Computed values

With DFT (PBEsol), we obtain for the niobium molybdenum germanide NbMoGe2 (Imm2, orthorhombic) (remark: without LO-TO splitting) a highest zone-center phonon frequency of 294 cm⁻¹.
Calculations on InPd2Ga (Cmcm) with DFT (PBEsol) (remark: without LO-TO splitting) yield a highest zone-center phonon frequency of 213 cm⁻¹.
Calculations on intermetallic LuZn2In (Fm-3m, cubic) with HSE06 hybrid DFT (remark: without LO-TO splitting) yield a highest zone-center phonon frequency of 148 cm⁻¹.
Calculations on Ca3Sb2S4Te2 (R-3m, rhombohedral) (under biaxial strain of +1.5% in the (0001) plane, other dimensions fixed) with HSE06+D3(BJ) (remark: without LO-TO splitting) yield a highest zone-center phonon frequency of 321 cm⁻¹.
Calculations on the indium aluminum antimonide InAlSb2 (R3m, rhombohedral) (uniaxial strain ε = +0.8% along [11-20]) with HSE06 hybrid DFT (remark: without LO-TO splitting) yield a highest zone-center phonon frequency of 322 cm⁻¹.
With HSE06 hybrid DFT, we obtain for Cu3Au-type TiIr3 (at 10 GPa) (remark: without LO-TO splitting) a highest zone-center phonon frequency of 225 cm⁻¹.
With HSE06+D3, we obtain for ScAlCl6 (C2) (remark: without LO-TO splitting) a highest zone-center phonon frequency of 404 cm⁻¹.
With DFT-LDA, we obtain for the rubidium lithium tungsten oxide RbLiWO4 (I-4, tetragonal) (uniaxial strain ε = -2.4% along [001]) (remark: without LO-TO splitting) a highest zone-center phonon frequency of 959 cm⁻¹.
Calculations on intermetallic HfAg2Au (I4/mmm, tetragonal) (fixed TiAg2Au cell) with r2SCAN meta-GGA (remark: doubtful: it relaxed to a cell whose proportions differ from the given one's by over 8%; without LO-TO splitting) yield a highest zone-center phonon frequency of 174 cm⁻¹.
Calculations on intermetallic Ti2RhPtZn2 (P-6m2, hexagonal) with HSE06 hybrid DFT (remark: without LO-TO splitting) yield a highest zone-center phonon frequency of 278 cm⁻¹.
With DFT (PBEsol), we obtain for the tin zinc oxide SnZnO2 (I4_1/amd, tetragonal) (remark: without LO-TO splitting) a highest zone-center phonon frequency of 415 cm⁻¹.
With MACE-MPA-0+D3(BJ) (machine-learned potential), we obtain for chalcopyrite CdSnAs2 (I-42d, tetragonal) (under biaxial strain of +1.6% in the (110) plane, other dimensions fixed) (remark: without LO-TO splitting) a highest zone-center phonon frequency of 206 cm⁻¹.